Simulation summary

When a carbon interstitial defect next to a platinum substitutional in diamond cubic silicon (charge -1, spin 1/2, about Cs symmetry, nucleus: Si with 1 C at 1.87 Å, 3 Si at 2.30 to 2.51 Å and 1 Pt at 2.40 Å, 1.87 Å from the atom with the most spin, mean of 2 alike) is calculated with PBEsol on HSE06 geometries (remark: another electronic state than HSE06's), the site spin magnetisation (Voronoi-cell integration) is 0.050 electrons.
When the silicon vacancy next to substitutional chlorine on the carbon site in 4H-silicon carbide (P63mc, no. 186) (4H polytype, charge +2, spin 3/2, on the hexagonal site of Si and the quasi-cubic site of C, about Cs symmetry, nucleus: Si with 4 C at 1.85 to 1.89 Å, 1.85 Å from the atom with the most spin, mean of 2 alike) is calculated with DFT-HSE06 (remark: a state with opposed spins is lower; the ground state is unsure), the site spin magnetisation (Voronoi-cell integration) is 0.010 electrons, the integrated s spin density inside the atomic PAW sphere is -0.004 electrons, the p-orbital spin population in the atom's PAW sphere is -0.009 electrons and the d-projected spin magnetization within the atom's PAW sphere is 0.012 electrons.